First-principles data

ωB97M-V//r2SCAN+rVV10 run on a-SiO2 in the dried state (surface concentration of free OH: 1.4/nm²) with Si sites that are strained and exposed, reaction GeCl4 → GeCl3* + Cl*, supercell area of 1.45 nm² (remark: not checked against measurements; one patch of a glass that a learned potential made; the slab has a lower form) finished: reaction energy to the adsorbed products, relative to the separated reactants = -1.04 eV
r2SCAN+rVV10 run on SiH(NMe2)3 adsorbed on bare Ru(0001), coverage 0.99 per nm², reacted: split into SiC6H18N3 (on Ru) and H (on Ru), 1 Si-H bond opened (remark: this method missed its lab check; other products may be lower) finished: reactive chemisorption energy, gas-phase reference (negative = exothermic) = -3.79 eV
harmonic transition-state theory on RPBE//rev-vdW-DF2 run on the reaction CH2NH* → CH2* + NH* on Sc/Si-terminated ScSi(010) (axes c < a < b) (remark: the program warned about an electronic state) finished: decadic logarithm of the forward rate coefficient in s⁻¹ at 200 °C = -4.3, decadic logarithm of the forward rate coefficient in s⁻¹ at 300 °C = -1.3, decadic logarithm of the forward rate coefficient in s⁻¹ at 400 °C = 0.9, log10 of the reverse rate constant in s⁻¹ at 300 °C, per site at unit coverages = 0.1, log10 of the reaction probability per gas-surface collision at 300 °C = -8.1
r2SCAN+rVV10//rev-vdW-DF2 run on reaction Ti(Cp)* → Ti* + (Cp)* on Si-terminated C54-TiSi2(111) (remark: the same calculation in rev-vdW-DF2 missed its lab check) finished: reaction barrier measured from the adsorbed reactant = 2.35 eV
HSE06-D3(BJ)//r2SCAN+rVV10 with a CCSD(T) cluster correction run on a-Si3N4 with 4.3 NH2/nm² and 4.3 NH/nm², etch step (*N)SiF3 + HF(g) + H2O(g) → *NH + H2O(g) + SiF4(g) (HF breaking the last Si-N back bond, with H2O as the proton's relay; once the site has reacted with 2 HF; the site also has a dative bond to *NH2), Si site, nearest neighbors before the step: F 1.61 Å, F 1.61 Å, F 1.63 Å, N 1.72 Å, N 2.15 Å, bond broken: 1.72 Å, cell area: 1.16 nm² (remark: not checked against measurements; one patch of a glass that a learned potential made; one site of one small amorphous model; the surface is metastable, as it has a lower form) finished: co-adsorption energy of the two reactant molecules (negative if bound) = -0.97 eV
ωB97X-D3(BJ) run on the transition state of the gas-phase protolysis Si(CH3)3(N(CH3)2) + HCl → SiCl(CH3)3 + HN(CH3)2, singlet path finished: bond-breaking Si···N distance = 2.07 Å, Si-N Mayer bond order (breaking bond) = 0.60, bond-breaking H···Cl distance = 2.20 Å, H-Cl Mayer bond order (breaking bond) = 0.09, bond-forming Si···Cl distance = 2.37 Å, Mayer bond order of the forming Si-Cl bond = 0.71
HSE06 on r2SCAN geometries run on amorphous In-Ga oxide (In:Ga = 3:1), In atom (bonded to 5 O; to 6 O without the defect; 3.69 Å from the defect) at an O vacancy (charge 0; the missing O was bonded to 2 In and 1 Ga; nearest metals Ga at 1.6 Å, In at 2.2 Å, In at 2.6 Å, Ga at 3.0 Å and In at 3.6 Å) (remark: such values missed their lab check, which had only other elements; a learned potential made the glass) finished: indium-115 quadrupolar coupling C_Q = 308 MHz
r2SCAN + Boltzmann transport with electron-phonon scattering run on tetragonal HfH2 (remark: this method missed its lab check) finished: phonon-limited electrical resistivity along a at 295 K = 13.0 micro-ohm cm, ρ_ph along the c axis at 295 K = 13.3 micro-ohm cm, resistivity due to phonon scattering at T = 295 K (1/σ_avg, with σ averaged over directions) = 13.1 micro-ohm cm, carrier mean free path of the electrons at 295 K, as the ρλ product over the electron-phonon resistivity = 14.2 nm
r2SCAN on r2SCAN+rVV10 geometries run on bare TiN(100) surface, F atom (in C4F6; bonded to C; F-C 1.30 Å; one of 2 alike) of reacted octafluorocyclobutane (split into C4F6 (on Ti) and 2 × F (on Ti)), coverage = 0.86/nm2 (remark: other products may be lower) finished: ground-state QTAIM charge of F = -0.65 e
r2SCAN with spin–orbit coupling run on Zr3Cu4Si4 in Immm, r2SCAN structure, axes a < b < c finished: product of bulk resistivity and electron mean free path for current along a, with constant mean free path = 23.0 ×10⁻¹⁶ Ω m², product of bulk resistivity and electron mean free path for current along b, with constant mean free path = 14.1 ×10⁻¹⁶ Ω m², ρλ along the c axis at constant λ = 20.1 ×10⁻¹⁶ Ω m², ρ·λ (constant-MFP model, with ρ taken as 3/Tr σ) = 18.3 ×10⁻¹⁶ Ω m²
PBEsol ΔSCF on r2SCAN+rVV10 geometries run on Mo(110) (clean surface), C atom (bonded to H and 2 C, and to 3 Mo of the surface) of intact adsorbed CoCp2, coverage = 0.89/nm2 (remark: its lab check passed, but had no case like this; partly dissociated, with a bond stretched by over 18%) finished: binding energy E_b of the carbon 1s level with respect to the Fermi energy after calibration to one experimental line = 284.56 eV
scalar-relativistic r2SCAN run on isolated neutral N–Ga atom pair, lowest-energy spin-unrestricted solution found finished: number of excess majority-spin electrons at a distance of 1.5 Å = 2, number of excess majority-spin electrons at a distance of 1.6 Å = 2
DFT (PBEsol) run on perovskite CaTiO3 with 1 Hf for Ti in 8 formula units, stress-free, space group P1, pseudocubic axes a ≤ b ≤ c (remark: not checked against measurements) finished: a = 3.819 Å, lattice parameter b = 3.834 Å, cell length c = 3.838 Å, volume per formula unit = 56.18 Å^3, mean metal–anion–metal bridging angle between octahedra = 152.4 degrees, max(abs(α − 90°), abs(β − 90°), abs(γ − 90°)) = 1.2 degrees
DFT (LDA) run on ZrO2 (polar orthorhombic, Pca2_1) co-doped with Gd on 12.5% and Ti on 6.25% of cation sites, with charge-compensating vacancies on 3.12% of the O sublattice, zero stress, one Zr26Gd4Ti2O62 special quasirandom structure (SQS) (remark: not checked against measurements; the polar phase is strongly distorted) finished: B_H = 212 GPa, shear modulus G (VRH) = 87 GPa
DFT (r2SCAN) run on C11b WSi2 with P substituted on W sites at the (114)[1-10] symmetric tilt grain boundary, substitutional at a W site 0.7 Å from the GB plane, one solute per 0.82 nm² (remark: not checked against measurements) finished: bulk-to-segregation-site energy difference for the solute, substitutional in bulk WSi2 as reference (negative = exothermic segregation) = -2.54 eV
LAK on r2SCAN geometries run on InGaZnO4 in a low-density amorphous state at 5.53 g/cm³, Zn atom (bonded to 4 O; 2.52 Å from the defect) at interstitial H (charge +1; as a hydroxyl; nearest metals Zn at 2.5 Å, In at 2.6 Å, In at 2.6 Å, In at 2.7 Å and Ga at 2.9 Å) (remark: such values missed their lab check; a learned potential made the glass) finished: ⁶⁷Zn quadrupole coupling constant (C_Q) = -9.4 MHz
DD-PBE0 on HSE06 geometries run on zinc-blende Si0.5Ge0.5, Vac_Ge center, an ordered alloy, charge -1, spin 1/2, about Cs symmetry, nucleus: Ge with 4 Si at 2.40 to 2.47 Å, 5.62 Å from the atom with the most spin (remark: a lower, rearranged state exists; the state is in doubt; the ground state is unsure; the isotropic part lacks core polarization) finished: isotropic hyperfine coupling A_iso of the ⁷³Ge nucleus = -22.0 MHz, b(⁷³Ge) (hyperfine tensor with A∥ = a + 2b) = -2.69 MHz
ωB97M-V//r2SCAN+rVV10 run on H/Si(100)-(2×1) at one H per dimer atom, reaction Si-H* + GeH4 → Si-GeH3* + H2, supercell area of 1.18 nm² (remark: r2SCAN+rVV10 missed its lab check on barriers; a lower path may exist) finished: reaction barrier from the adsorbed state = 2.82 eV, ΔE‡ relative to the separated reactants = 2.56 eV
DFT (PBEsol) run on 2H-WSe2 in #194, Vac_W–O_Se center, 2H polytype, at the measured lattice, charge 0, Cs symmetry, local vibrational mode: the 3rd highest of 4 (remark: the ground state's spin is unsure; may lie within the host's longitudinal optical band) finished: ν_harm = 301 cm⁻¹
rev-vdW-DF2 on r2SCAN+rVV10 geometries run on isolated Zr atom on suspended single-layer h-BN with a V_B defect whose 3 nearest-neighbour atoms are replaced by O (remark: the same calculation in r2SCAN+rVV10 missed its lab check) finished: E_bind at the most favourable binding site, free-atom reference, positive when bound = 2.23 eV, ΔE_min (ref. adatom on pristine sheet) = -1.14 eV
r2SCAN-D4//ωB97X-D3(BJ) run on gas-phase dissociative ionization e⁻ + Zr(vinyl)(OMe)3 → Zr(vinyl)(OMe)2 + OCH3⁺ (rearranged) + 2 e⁻ (remark: not checked against measurements) finished: 0 K thermochemical limit for the reaction = 12.11 eV
rev-vdW-DF2//r2SCAN+rVV10 run on amorphous HfO2 with 6.7 OH per 100 Å² of surface, reaction [C6H6N]* + Ru(tmm)(CO)3 → [C6H6N]Ru(tmm)(CO)2* + CO (Ru(tmm)(CO)3 = tricarbonyl(trimethylenemethane)ruthenium) at a full inhibitor layer of aniline (bound by aniline + OH* → C6H6N* + H2O; 4.2 per nm²), less one molecule per cell,, supercell area of 1.19 nm² (remark: not checked against measurements; one patch of a glass that a learned potential made) finished: reaction energy to the adsorbed products, relative to the separated reactants = 1.39 eV, ΔE, separated reactants → separated products = 1.51 eV
DFT (r2SCAN) run on N on O's site in amorphous In-Zn oxide (In:Zn = 1:2), at an O site originally bonded to Zn at 2.02 Å, Zn at 2.04 Å, In at 2.09 Å, In at 2.16 Å (remark: a learned potential made the glass; not checked against measurements, and a related check on crystals missed; one site in one model; in a larger cell the conduction band may take its electrons) finished: (+/−) charge transition level above the VBM = 0.68 eV
rev-vdW-DF2 run on reaction Ni(cyclo[CCHCHCHCH])* → Ni* + cyclo[CCHCHCHCH]* on Ni/Si-terminated NiSi(111) (remark: this method puts whole depositions too far uphill) finished: surface reaction energy ΔE, each adsorbate in its own cell = 0.21 eV